amorphous InGaZnO4 of low density (4.75 g/cm³), O atom (bonded to 2 In and 1 Ga; 3.32 Å from the defect) at an O vacancy holding two H (charge +2; as one H on metal and a hydroxyl; the missing O was bonded to 2 In, 1 Ga and 1 Zn; nearest metals Ga at 1.9 Å, In at 2.2 Å, In at 2.6 Å, Zn at 2.6 Å and Zn at 3.5 Å) | HSE06 on r²SCAN geometries (remark: such values missed their lab check; a learned potential made the glass) | quadrupole coupling C_Q of ¹⁷O: 4.90 MHz